trigonal C₃NbTaTi [P3̄m1, no. 164], P-3m1 order with 0% unlike pairs by SevenNet-l3i5 (machine-learned potential) -> volume 11.0 Å³/atom
tetragonal La₂NiSb₄Zn [P4̄m2, no. 115], -2.4% biaxial strain in the (110) plane by DFT-PBE -> density of states within about 0.2 eV of the Fermi level 0.340 states/eV per atom, mean in-plane stress, positive in tension -3.011 GPa
Mn3Co2Ni7 [P2/m], -1.6% biaxial strain in the (001) plane by DFT-PBEsol -> calculated band gap 0.00 eV
orthorhombic lead(II) zirconate (PbZrO₃) [Amm2, no. 38], +2.4% biaxial strain in the (001) plane by DFT (r2SCAN) -> calculated band gap 3.07 eV
orthorhombic Hf₄SnZr₃ [Pmm2, no. 25] by DFT-PBE -> density of states within about 0.2 eV of the Fermi level 0.907 states/eV per atom
monoclinic B₄Ti₃V [Pm, no. 6] by LAK (remark: doubtful: it includes the strain energy of another functional's geometry) -> formation energy -0.86 eV/atom
double perovskite Ba₂MoO₆Zn by DFT (r2SCAN) -> static dielectric constant 38.3
monoclinic ordered In₀.₅Sc₀.₅N [C2/m, no. 12] by DFT-PBE (remark: doubtful) -> hole mass (harmonic mean over directions) 0.629 m_e
monoclinic F₆LiNa₅ [C2/m, no. 12], -1.5% uniaxial strain along [100], other dimensions held by DFT-PBE -> energy relative to the unstrained cell 1.103 meV/atom, uniaxial stress, positive in tension -1.383 GPa
monoclinic GeSi₇TaW₃ [Cm, no. 8] by DFT (r2SCAN) (remark: doubtful: the average over energy may be far from the value at the Fermi level itself, and can even change the other way) -> density of states within about 0.4 eV of the Fermi level 0.196 states/eV per atom
tetragonal Ge₂LaPd₂ [I4/mmm, no. 139], -1.5% uniaxial strain along [001] by DFT (r2SCAN) -> lattice constant a 4.410 Å, lattice constant c 9.976 Å, density 8.509 g/cm³, mean distance to the nearest neighbour 2.676 Å, shortest distance from La to its first shell of neighbours 3.329 Å, longest distance from La to its first shell of neighbours 3.358 Å; vs expt.: unstrained Ge2LaPd2 (CeAl2Ga2 type, I4/mmm): a = 4.338, c = 10.063 Å
Y2AgCuCl8 [P-4] by SevenNet-l3i5 (machine-learned potential) (remark: without LO-TO splitting) -> highest zone-center phonon frequency 299 cm-1